Calculated properties

When cubic Au3In (Pm-3m, cubic) is calculated with r2SCAN, the bulk modulus is 129 GPa.
When orthorhombic BaPdAs2 (Cmcm, orthorhombic) is calculated with r2SCAN, the E_f is -0.93 eV/atom.
When La2Rh3Ir3B4 (P6/mmm) is calculated with r2SCAN, the V/N is 13.8 Å³/atom.
We ran r2SCAN on rhombohedral KTlAl2O4 (R-3, rhombohedral) and found that its ρ_calc is 5.15 g/cc, its E_hull (compound itself excluded from the hull) is 0 meV per atom and its cohesive energy per atom is 5.25 eV/atom.